Calculated properties

* KPrH2 [P-3m1]: DFT-PBEsol formation energy from the elements -0.17 eV per atom
* orthorhombic CuBiBr4 [Cmmm]: DFT (r2SCAN) formation energy from the elements -0.73 eV per atom
* monoclinic YInAl2N4 [P2/m]: DFT-PBE (remark: doubtful: it includes the strain energy of another functional's geometry) formation energy from the elements -0.82 eV per atom
* rhombohedral In5PAs4 [R3m]: MACE-MPA-0 (machine-learned potential) formation energy from the elements -0.24 eV per atom
* rutile hafnium oxide [P4_2/mnm]: DFT-PBE formation energy from the elements -3.44 eV per atom; vs experimental value: HfO2 (phase not stated): formation enthalpy -271.5 kcal/mol (298 K)
* Sr4TiCr2O10 [Imm2]: PBE+U formation energy from the elements -2.95 eV per atom
* cubic RuCuAl [F-43m]: MS2 formation energy from the elements 0.26 eV per atom
* orthorhombic CoIrAl2 [Pmma]: DFT (r2SCAN) (remark: doubtful: it includes the strain energy of another functional's geometry) formation energy from the elements -0.61 eV per atom